First-principles data

freestanding (101)-oriented tetragonal ZrO2 (P42/nmc) thin film with a thickness of 6 cation layers, planes indexed in a 3.6 Å × 3.6 Å × 5.2 Å cell, no surface passivation, 2 substitutional Dy (Zr site, top cation layer) and 1 vacant O site per 45 Å² cell by PBEsol on r²SCAN+rVV10 geometries (remark: not checked against measurements) -> solution energy (taking up bixbyite Dy2O3 and giving off monoclinic ZrO2) -0.636 eV per Dy, change on doping in the vacuum-level step (face near the dopants minus far face) -0.46 eV
unsupported (100) nanosheet comprising 6 cationic layers of orthorhombic Pca21-HfO2, polar axis ∥ c, uncapped, 1×2 cell, Hf-site Dy doping in the surface cation plane, 2 Dy and 1 O vacancy per 51 Å² by PBEsol on r²SCAN+rVV10 geometries (remark: not checked against measurements; the doped film is only metastable) -> solution energy (taking up bixbyite Dy2O3 and giving off monoclinic HfO2) 0.069 eV per Dy, change on doping in the vacuum-level step (face near the dopants minus far face) -1.01 eV